Sr3Ce2UAs6 (space group C2/m, No. 12) was studied in r2SCAN+rVV10, where its average Bader charge of Sr equals 1.43 e, its average Bader charge of Ce equals 1.68 e, its average Bader charge of U equals 1.77 e and its average Bader charge of As equals -1.57 e.
RaThAs2 (space group R-3m, No. 166) was studied in r2SCAN+rVV10, where its E_f equals -1.49 eV atom⁻¹.
Within r2SCAN meta-GGA, Cu3CoCr8Se16 (space group P-4m2, No. 115) is found to have a shortest Co–Se bond length of 2.38 Å, a shortest Cu–Se bond length of 2.38 Å and a shortest Cr–Se bond length of 2.51 Å.
Li2MgSiSe4 (space group Pmn21, No. 31) was studied in r2SCAN meta-GGA, where its cell volume per atom equals 23.6 A^3/atom.
Within HSE06 hybrid DFT, C10H8Cl2I2N2Pt (space group C2/c, No. 15) is found to have a calculated band gap Eg of 3.64 eV.
Fe2Pd6Pt (space group P21/c, No. 14) was studied in r2SCAN meta-GGA, where its net magnetization equals 0.78 T and its P(EF) equals -57 %.
Within r2SCAN + spin-orbit coupling, NaZnAsS3 (space group P21/m, No. 11) is found to have a spin splitting ΔEVB of 0.00 meV, a linear-in-k valence-band spin-splitting parameter of 0.00 eV Å, a spin-orbit-induced spin splitting in the conduction band of 0.00 meV and a conduction-band spin-splitting coefficient α of 0.00 eV Å.
ordered Ba0.125Sr0.375Ca0.5 (space group Pmn21, No. 31) was studied in r2SCAN meta-GGA, where its C44 equals 5.1 GPa, its C55 equals 4.7 GPa and its C66 equals 6.0 GPa.
LiMnIn2Cl5 (space group Cmc21, No. 36) was studied in r2SCAN+U+rVV10 shifted to the HSE06 gap, where its calculated absorption onset energy minus bandgap equals 0.05 eV, its direct absorption onset at α = 10 μm⁻¹ equals 4.00 eV, its direct-transition absorption coefficient α(589 nm) equals 0.00 per μm and its ideal solar conversion efficiency of a 0.5 micron thick PV cell without phonon-assisted absorption equals 10.6 %.
CsCuTiSe3 (space group P21/m, No. 11) was studied in r2SCAN+rVV10, where its electron effective mass along the b axis equals 0.47 mₑ, its conduction-band effective mass along the [10−1] axis equals 3.7 mₑ and its me* at 7° from [101] equals 7.0 mₑ.
IrAsTe (space group P213, No. 198) was studied in r2SCAN shifted to the HSE06 gap, where its refractive index in the long-wavelength limit equals 3.95, its high-frequency relative permittivity equals 15.6, its real refractive index (589 nm) equals 4.95, its direct absorption onset at α = 1 μm⁻¹ equals 2.02 eV, its calculated absorption onset energy minus bandgap equals 0.54 eV and its direct absorption onset at α = 10 μm⁻¹ equals 2.30 eV.
Within r2SCAN meta-GGA, GaSnCl3 (space group R-3, No. 148) is found to have a non-SOC r2SCAN band gap of 3.29 eV.
Within r2SCAN+U shifted to the HSE06 gap, ZnMnF4 (space group C2/c) is found to have a direct absorption onset at α = 1 μm⁻¹ of 5.89 eV, a calculated absorption onset energy minus bandgap of 1.30 eV, a direct absorption onset at α = 10 μm⁻¹ of 7.51 eV, a direct-transition absorption coefficient α(589 nm) of 0.00 per μm and an ideal solar conversion efficiency of a 0.5 micron thick PV cell without phonon-assisted absorption of 0.0 %.
ZrPd6Pt2 (space group P42/mnm, No. 136) was studied in r2SCAN meta-GGA, where its g(EF) equals 0.97 per eV per atom.
Within HSE06 hybrid DFT, Al3BC (space group P63/mmc, No. 194) is found to have a calculated band gap Eg of 0.99 eV.
Within r2SCAN+rVV10, CsK2Cd2Cl7 (space group I4/mmm, No. 139) is found to have a splitting of the top two valence bands of 0.01 eV.
Within r2SCAN meta-GGA, K3NpO4(O2) (space group P21/c, No. 14) is found to have an average Bader charge of K of 0.86 e, an average Bader charge of Np of 2.88 e and an average Bader charge of O of -0.91 e.
Sr2NiCu3Si2 (space group P3m1, No. 156) was studied in r2SCAN meta-GGA, where its nickel 3d occupation number per atom equals 9.0, its occupied Ni 3d band center relative to the Fermi level equals -1.89 eV, its copper 3d occupation number per atom equals 9.8, its occupied Cu 3d band center relative to the Fermi level equals -3.68 eV, its silicon 3p occupation number per atom equals 3.8 and its occupied Si 3p band center relative to the Fermi level equals -3.30 eV.
Sr4CdZn (space group P4/mmm) was studied in r2SCAN meta-GGA, where its interband imaginary permittivity ε″ at 3 eV equals 3.5 and its interband imaginary permittivity ε″ at 5 eV equals 3.2.
Within r2SCAN meta-GGA, BiRhO3 (space group Cmcm, No. 63) is found to have a cell volume per atom of 12.2 A^3/atom.
BaSr2CaRh (space group P4/mmm, No. 123) was studied in r2SCAN meta-GGA, where its barium 5d density of states at the Fermi energy per eV per barium atom equals 0.66, its strontium 4d density of states at the Fermi energy per eV per strontium atom equals 0.45, its calcium 3d density of states at the Fermi energy per eV per calcium atom equals 0.25 and its rhodium 4d density of states at the Fermi energy per eV per rhodium atom equals 0.12.
Within r2SCAN meta-GGA, Y3P2Se (space group Immm, No. 71) is found to have a Re εr at 633 nm wavelength of 7.4 and an imaginary dielectric function ε2(633 nm) of 2.0.
YCu3Pd4O12 (space group Im-3, No. 204) was studied in r2SCAN+U, where its interband imaginary permittivity ε″ at 3 eV equals 10 and its interband imaginary permittivity ε″ at 5 eV equals 4.8.
La3Ni6P5 (space group Pmmn) was studied in r2SCAN meta-GGA, where its Drude plasma energy ħΩ_p equals 2.57 eV, its root mean square (RMS) electron velocity on the Fermi surface equals 2.44 ×10⁵ m/s, its interconnect figure of merit ρλ equals 19.7 ×10⁻¹⁶ Ω m², its lowest Drude plasma frequency equals 1.73 eV, its max. plasma freq. equals 3.28 eV and its resistivity × MFP along the best axis equals 13.5 ×10⁻¹⁶ Ω m².